diamond (carbon), pair made of germanium on a lattice site and nitrogen on a lattice site, ground-state configuration in each charge state / r2SCAN / lowest principal elastic dipole moment at charge 0 (positive sign: defect expands the lattice) 24.6 eV / intermediate eigenvalue of the elastic dipole tensor in charge state 0 (positive for lattice expansion) 29.2 eV / largest principal value of the elastic dipole tensor in charge state 0 (positive for lattice expansion) 51.6 eV
clean InAs(001) β2(2×4), reaction Ga(C2H5)3(g) → Ga(C2H5)2* + C2H5* (dissociative adsorption; Ga(C2H5)2 goes to the As atom and C2H5 to the In atom) at a threefold atom at the trench's edge and the dimer atom that it bears (bare In and bare As), lateral cell area of 2.96 nm² / r²SCAN+rVV10 (remark: this method missed its lab check on barriers) / activation barrier relative to the adsorbed state 0.01 eV / ΔE‡ measured from the infinitely separated reactants -1.03 eV / energy barrier of the reverse step 0.37 eV / overall reaction barrier, maximum energy rise from any state to a subsequent state 0.01 eV
amorphous gallium-zinc oxide (5:1 Ga:Zn), O atom (bonded to 2 Ga and 1 Zn; 2.53 Å from the defect) at an O vacancy holding two H (charge 0; as two H on metals; the missing O was bonded to 3 Ga; nearest metals Ga at 1.8 Å, Ga at 2.1 Å, Ga at 2.2 Å, Ga at 3.1 Å and Zn at 3.4 Å) / r2SCAN (remark: such values missed their lab check; a learned potential made the glass) / ¹⁷O NMR quadrupolar coupling parameter C_Q 5.32 MHz / η (EFG) 0.76
PtAl2 (Fm-3m), fluorite-type structure, in biaxial tension in (100), equal strains in the plane, free along its normal / r2SCAN / interatomic distance of the Al-Al neighbours stretched most by the load at 0% biaxial strain 2.949 Å / interatomic distance of the Al-Al neighbours stretched most by the load at 0.8% biaxial strain 2.973 Å / interatomic distance of the Al-Al neighbours stretched most by the load at 2% biaxial strain 3.008 Å / interatomic distance of the Al-Al neighbours stretched most by the load at 4% biaxial strain 3.067 Å / interatomic distance of the Al-Al neighbours stretched most by the load at 6% biaxial strain 3.126 Å / interatomic distance of the Al-Al neighbours stretched most by the load at 8% biaxial strain 3.185 Å
Nb interstitial in a-TaC, atom relaxed after insertion at the largest voids, unweighted mean over sites / r2SCAN (remark: this method missed its lab check; a learned potential made the glass; the glass settled further at some sites; other atoms move most in some hops; single hops understate the barrier to diffusion) / minimum single-hop barrier 2.22 eV
interstitial oxygen near the interface between amorphous ZrO2 and the underlying amorphous Al2O3, at a depth of 0.9 Å in amorphous Al2O3 from interface 1, bonded to 2 Al + 1 Zr for q = +2 and to 3 Al for q = -2 / HSE06 (remark: one site in one model; the defect moves or rebonds away from this site) / net spin polarization N↑ − N↓ in charge state +2 0.00 μB / minimum bond length at the O atom (O–Al bond), charge state +2 1.747 Å / atomic charge of O in the intrinsic atomic orbital basis, charge state +2 -0.83 e
h-boron nitride, pair made of an aluminum substitutional on boron and an oxygen substitutional on nitrogen, at the measured lattice, charge 0, spin 1/2, about Cs symmetry, nucleus: Al with 3 N at 1.78 to 2.26 Å and 1 O at 1.88 Å, part of the defect, 2.34 Å from the atom with the most spin / PBEsol on HSE06 geometries / ²⁷Al quadrupolar coupling constant 17.6 MHz / Voronoi spin population of the atom 0.247 electrons
H2O2-induced Ge–Ge bond oxidation in a Ge(OH)F2-GeH3 cluster modeling elemental Ge under aqueous conditions, 3 further explicit waters, etchant at 1 mol/L, a second alternative to the lowest path found, multistep oxidation / ωB97M-V/C-PCM//B3LYP-D4 (remark: this method missed its lab check; ωB97M-V's barriers for Ge and SiGe are far above those from measured etch rates) / Gibbs free energy of activation ΔG‡ at 25 °C for the greatest climb from the reactants or any previously reached minimum 113.1 kJ mol⁻¹
o-hafnium oxide (No. 29), pair made of a nitrogen substitutional on oxygen and an yttrium substitutional on hafnium, charge 0, at a 3-fold site of O, C1 symmetry, local vibrational mode: the only one / r2SCAN (remark: its lab check passed, but had no case like this; may lie within the host's longitudinal optical band) / harmonic vibrational frequency 815 1/cm / harmonic wavenumber after ¹⁴N → ¹⁵N isotopic substitution at the defect N atom 800 1/cm / harmonic frequency ω with an O atom 1.55 Å away from the defect's N labeled as ¹⁸O instead of ¹⁶O 804 1/cm
interstitial O near the interface of amorphous HfO2 on amorphous SiO2, 5.0 Å into the amorphous SiO2 from interface 1, bonded to 1 O + 1 Si at charge 0, bonded to 2 Si at charge -2 / HSE06 (remark: one site in one model; this method missed its lab check; includes rebonding) / ΔQ (0/-2) 9.9 amu^½ Å
(0001) face of β-Si3N4 bearing 6.0 NH2 and 6.0 NH per 100 Å², reaction N-H* + W(NtBu)2(NMe2)2 → N-W(NtBu)(NHtBu)(NMe2)2* (addition across a double bond), lateral cell size 1.50 nm² / r²SCAN+rVV10 / zero-point energy correction to the activation barrier from the adsorbed state -0.15 eV / ZPE contribution to the barrier height measured from the separated reactants -0.15 eV / ΔZPE of adsorption prior to reaction 0.00 eV / zero-point correction to the reaction energy from the separated reactants to the product -0.01 eV
SiH* on Ir(100), lateral cell area: 1.19 nm² / RPBE//rev-vdW-DF2 / E_form per adsorbate (mean, 10.9 nm⁻², reference states SiH4(g), H2(g)) -1.95 eV / E_form per adsorbate (mean, 11.8 nm⁻², reference states SiH4(g), H2(g)) -1.80 eV / E_form per adsorbate (mean, 13.4 nm⁻², reference states SiH4(g), H2(g)) -1.50 eV